According to RPBE//r²SCAN+rVV10, the reaction O-H* + GaMe3 → O-GaMe2* + CH4 (first ligand exchange) on hydroxylated monoclinic HfO₂ (1̄11) with terminal and bridging OH densities of 2.3 and 2.3 nm⁻² respectively (cell area 1.31 nm²) (remark: not checked against measurements; other bonds change too) has a ΔE_rxn (separated reactants → separated products) of -0.57 eV, a ΔE_rxn from separated reactants to products still adsorbed on the surface of -0.36 eV and an energy change on desorption of the product molecule (adsorbed → gas) of -0.22 eV.

According to optB88-vdW//rev-vdW-DF2, the reaction Al(CH3CH(CH2)CH3)(Me-amd)* → Al(CH3CH(CH2)CH3)* + Me-amd* on Al/Cu-terminated η2-CuAl(001) (axes b < c < a) (Me-amd: N,N'-dimethylacetamidinate) (remark: this method puts whole depositions too far uphill) has a ΔE of reaction with adsorbates at infinite separation of 0.50 eV.

At the RPBE//r²SCAN+rVV10 level, the reaction SiH2CH3* + H* → SiH2* + CH4(g) (elimination from an adsorbed fragment; the group's CH3 leaves with the other site's H) at two neighbouring rebonded atoms at a step's foot (Si-SiH2CH3 and Si-H) on otherwise H-terminated Si(001)-(2×1) with rebonded SB steps (4.73 nm² supercell) (remark: not checked against measurements) shows a reaction energy including product desorption, at the best site found of 0.63 eV.

According to r²SCAN+rVV10, the reaction InCH3(g) + H* → InH(CH3)* (insertion in a surface bond) at a surface Al atom on H/AlN(0001) (0.75 ML H coverage, 1.00 nm² surface cell) (remark: not checked against measurements; other bonds change too) has an overall reaction energy, from the separated reactants to the product of -2.73 eV.

According to optB88-vdW//rev-vdW-DF2, the surface reaction CHCCHCC_ads → CCCHCC_ads + H_ads on RuAl(110), Al/Ru termination (remark: not checked against measurements) has a ΔE of reaction with adsorbates at infinite separation of 0.29 eV.

At the RPBE//rev-vdW-DF2 level, O₂(ad) → 2 O(ad) on the hfac-precovered Ru(0001) surface, 1.3 hfac per nm² (1.59 nm² cell, hfac: hexafluoroacetylacetonate) (remark: not checked against measurements; an adsorbed state may be short-lived; it may split as it lands) shows a ΔE of reaction with adsorbates at infinite separation of -3.88 eV.

At the rev-vdW-DF2 level, the reaction ZrBr4* + H* → ZrBr3* + HBr* on Si-terminated ZrSi2(021) (axes c < a < b) (remark: this method puts whole depositions too far uphill) shows a ΔE of reaction with adsorbates at infinite separation of 1.15 eV.

According to r²SCAN+rVV10//rev-vdW-DF2, the reaction CH₃C(O)CHCCCH* + O* → CH₂C(O)CHCCCH* + OH* on the Rh(100) surface (remark: not checked against measurements) has a ΔE of reaction with adsorbates at infinite separation of -0.26 eV.